First-principles data

formula, system, theory, remark, "binding energy of the Xe 3d5/2 photoemission line (zero at the Fermi level, calibrated using one measured line) [eV]"
bare Al(111), "Xe atom (no bond to the surface) of reacted XeF2 (split into Xe (with no bond to the surface) and 2 × F (on Al)), coverage 0.91 per nm²", r2SCAN ΔSCF on r2SCAN+rVV10 geometries, "its lab check passed, but had no case like this; other products may be lower", 670.25